At the r²SCAN level, B4N2PAs (Pmm2) shows a lowest zone-center optical phonon frequency (negative if imaginary) of 212.1 cm^-1, a direction-averaged lattice contribution to the thermal conductivity at 300 K of 39.89 W/m-K and a direction-averaged lattice contribution to the thermal conductivity at 300 K with every element isotopically pure of 40.45 W/m-K. According to PET-OMat-S (machine-learned potential), AgNb2 (I4/mcm) has a lowest zone-center optical phonon frequency (negative if imaginary) of 36.98 cm^-1. At the GFN1-xTB (tight binding) level, Ir7Ti (Fm-3m) shows a lowest zone-center optical phonon frequency (negative if imaginary) of 84.19 cm^-1. At the PBEsol level, ordered Mg0.25Zn0.75S (C2/m) (cell parameters taken from MgCd3S4) shows a lowest zone-center optical phonon frequency (negative if imaginary) of -93.77 cm^-1. According to r²SCAN, tetragonal rutile VO2 (biaxially strained by -0.75% in the (110) plane) has a lowest zone-center optical phonon frequency (negative if imaginary) of -272.7 cm^-1. According to PBEsol+D3, RbGeAs (P3m1) has a lowest zone-center optical phonon frequency (negative if imaginary) of 74.45 cm^-1. At the LDA level, SnSeTe (P-3m1) shows a lowest zone-center optical phonon frequency (negative if imaginary) of 37.63 cm^-1. According to HSE06, CuAgSb (P4/nmm) has a lowest zone-center optical phonon frequency (negative if imaginary) of 57.88 cm^-1.